DFT results

Q: What does r2SCAN give for SnIn4C2Se (No. 187)?
A: The theoretical bandgap energy is 0.00 eV.

Q: What does HISS give for LuLa3Te2SeS (No. 6)?
A: The theoretical bandgap energy is 0.00 eV.